1. ordered InSe₀.₅S₀.₅ in #186, two-dimensional (2D) nanosheet, 2 layers thick: MS-B86bl computed Eg^dir 1.574 eV